Simulation summary

AgP10 in P-1 / r²SCAN+rVV10 / electron effective mass at 4° from [01−1] 0.45 m_0 / electron effective mass at 10° from [011] 1.4 m_0 / conduction-band effective mass at 3° from the a axis 2.9 m_0
MoCr3N in Pm-3m / DFT (r2SCAN) / N(EF) 0.48 per eV per atom
Mg2Au2SbAs in Pm / DFT (r2SCAN) / N(EF) 0.12 per eV per atom
TaSbS4 in P2/m / r²SCAN+rVV10 / spectral extent of optical hyperbolicity 0.26 eV / average imaginary part of the interband relative permittivity (800–2500 nm) 11